[PBEsol on rescaled r2SCAN geometries] tantalum nitride in P6̄2m, V_N–S complex, S neighboring 5 Ta and 2 N, vacancy creation included, reference states: S₂(g) for added S, elemental nitrogen for removed N (remark: not checked against measurements): solution energy without ZPE correction = 3.33 eV, solution energy E_sol with r²SCAN ZPE = 3.40 eV
[RPBE on r2SCAN geometries] OsAl in Pm-3m, Co on Al's site (remark: not checked against measurements): defect formation energy of dissolved Co, chemical potentials fixed by bulk Co and bulk Al = 1.58 eV
[r²SCAN] titanium diboride in P6/mmm, In atom occupying a Ti lattice site (In_Ti), element-rich limits at μ_i = μ_i(pure element) or where a vacancy formation energy reaches zero, other compounds neglected (remark: not checked against measurements; may not be converged with the cell's size): In impurity formation energy in the Ti-rich limit, referenced to bulk In = 6.91 eV, In impurity formation energy in the B-rich limit, referenced to bulk In = 3.55 eV
[PBEsol on r2SCAN geometries] molybdenum phosphide in P6̄m2, Cr atom occupying a Mo lattice site (Cr_Mo), element-rich limits at μ_i = μ_i(pure element) or where a vacancy formation energy reaches zero, other compounds neglected (remark: not checked against measurements): Cr impurity formation energy in the Mo-rich limit, referenced to bulk Cr = 0.55 eV, Cr impurity formation energy in the P-rich limit, referenced to bulk Cr = -0.97 eV